{"compound": "IrSn2", "space_group": "Fm-3m", "system": "Sc substituting for Ir, 1 in 8", "method": "r2SCAN+SOC", "mean density of states in a window of roughly ±0.4 eV centred on E_F [states/eV per atom]": 0.432}
{"compound": "Ga5As2Sb3", "space_group": "Cm", "system": "neutral As-on-Sb antisite (site 1 of 3), 30-atom cell", "method": "r2SCAN", "mean density of states in a window of roughly ±0.4 eV centred on E_F [states/eV per atom]": 0.030}
{"compound": "CrPd5P", "space_group": "P4/mmm", "method": "PBEsol", "mean density of states in a window of roughly ±0.4 eV centred on E_F [states/eV per atom]": 0.701, "near-E_F spin polarization [%]": 72.30, "highest spin moment of any atom [μ_B]": 3.188}
{"compound": "Y10Sn3As3", "space_group": "P-62m", "system": "neutral vacancy on the tin sublattice (V_{Sn}), 32-atom cell", "method": "HISS", "mean density of states in a window of roughly ±0.4 eV centred on E_F [states/eV per atom]": 0.589}
{"compound": "AlB2N2P", "space_group": "P3m1", "system": "silicon incorporated on the nitrogen sublattice (Si_{N}) (site 2 of 4), 6.25% Si", "method": "rVV10", "mean density of states in a window of roughly ±0.4 eV centred on E_F [states/eV per atom]": 0.098}
{"compound": "Ba2Ga3Si", "space_group": "P-6m2", "method": "LDA", "mean density of states in a window of roughly ±0.4 eV centred on E_F [states/eV per atom]": 0.570}
{"compound": "Hf4InTe8", "space_group": "R-3m", "system": "neutral vacancy on the hafnium sublattice (V_{Hf}) (site 2 of 2), 26-atom cell", "method": "r2SCAN+SOC", "mean density of states in a window of roughly ±0.4 eV centred on E_F [states/eV per atom]": 0.348}
{"compound": "Ti5Al", "space_group": "Cmmm", "method": "r2SCAN", "mean density of states in a window of roughly ±0.4 eV centred on E_F [states/eV per atom]": 1.179}
{"compound": "Zr3Nb3C2N4", "space_group": "P4mm", "system": "neutral vacancy on the niobium sublattice (V_{Nb}) (site 2 of 3), 48-atom cell", "method": "HSE06", "mean density of states in a window of roughly ±0.4 eV centred on E_F [states/eV per atom]": 0.243}
{"compound": "Ti3TaRu4", "space_group": "P4/mmm", "system": "neutral vacancy on the tantalum sublattice (V_{Ta}), 32-atom cell", "method": "r2SCAN+D3(BJ)+SOC", "mean density of states in a window of roughly ±0.4 eV centred on E_F [states/eV per atom]": 0.258}
{"compound": "Mn5Si3-type Zr5Si3", "space_group": "P63/mcm", "system": "Ta substituting for Zr (8-fold site), 1 in 20", "method": "r2SCAN", "mean density of states in a window of roughly ±0.4 eV centred on E_F [states/eV per atom]": 0.481}
{"compound": "Zr4GaGeC2", "space_group": "P-6m2", "system": "neutral vacancy on the carbon sublattice (V_{C}), 32-atom cell", "method": "r2SCAN+SOC", "mean density of states in a window of roughly ±0.4 eV centred on E_F [states/eV per atom]": 0.404}
{"compound": "MgZrPd2", "space_group": "Cmcm", "method": "BEEF-vdW", "mean density of states in a window of roughly ±0.4 eV centred on E_F [states/eV per atom]": 0.678}
{"compound": "Ta3Si4", "space_group": "I4/mmm", "method": "rMS-RPBEl", "mean density of states in a window of roughly ±0.4 eV centred on E_F [states/eV per atom]": 0.427}
{"compound": "PdNb2S6", "space_group": "C2/m", "system": "N substituting for S (site 1 of 3), 1 in 18", "method": "r2SCAN+D3(BJ)", "mean density of states in a window of roughly ±0.4 eV centred on E_F [states/eV per atom]": 0.202}
{"compound": "Au2Ag3In2", "space_group": "C2/m", "system": "Pd substituting for Ag (next to 5 Ag, 4 Au and 3 In), 1 in 12", "method": "HSE06", "mean density of states in a window of roughly ±0.4 eV centred on E_F [states/eV per atom]": 0.228}